Task: estimate the r2SCAN+SOC result for the (100) orthorhombic PdRh₂La₂ surface [Immm] (6.9 Å film) (remark: doubtful: it includes the strain energy of another functional's geometry).
Answer: surface formation energy 1.23 J m⁻²

Q: What does GGA-PBEsol give for the (100) tetragonal Pt₃Fe surface [I4/mmm] (7.7 Å film)?
A: The surface formation energy is 2.33 J m⁻².

Q: What does HSE give for the (010) surface of Au4ZnGe [Fddd] (4.5 Å film) (remark: doubtful: it includes the strain energy of another functional's geometry)?
A: The surface formation energy is 0.76 J m⁻².

Task: estimate the GGA-PBEsol result for the (110) tetragonal InPtY₂ surface [P4/mmm] (10.0 Å film).
Answer: surface formation energy 1.03 J m⁻²

Task: estimate the r2SCAN+D3(BJ)+SOC result for the (100) tetragonal Ag₂LaSi₂ surface [I4/mmm] (6.4 Å film).
Answer: surface formation energy 1.65 J m⁻²

Task: estimate the HSE result for the (100) surface of AlBN2 [P-4m2] (4.2 Å film).
Answer: surface formation energy 2.46 J m⁻²

Q: What does r2SCAN+rVV10 give for the (001) cubic Cu₂Ti₃O surface [P4₁32] (8.3 Å film)?
A: The surface formation energy is 2.46 J m⁻².

Q: What does PET-MAD-S 1.6+D3(BJ) (machine-learned potential) give for the (10-10) surface of MgCd2S3 [P-3m1] (13.1 Å film)?
A: The surface formation energy is 1.27 J m⁻².

Q: What does HSE give for the (110) tetragonal TiZr₄N₅ surface [I4/m] (15.1 Å film) (remark: doubtful: it includes the strain energy of another functional's geometry)?
A: The surface formation energy is 2.28 J m⁻².

Task: estimate the GGA-PBEsol result for the (110) orthorhombic AlTi₃O surface [Cmcm] (8.7 Å film).
Answer: surface formation energy 2.32 J m⁻²

Q: What does GGA-PBEsol give for the (112̄0) rhombohedral Ni₂CoIrSc₄ surface [R3̄m] (4.4 Å film)?
A: The surface formation energy is 1.55 J m⁻².

Task: estimate the r²SCAN result for the (110) fergusonite NbGdO₄ surface (4.8 Å film).
Answer: surface formation energy 1.16 J m⁻²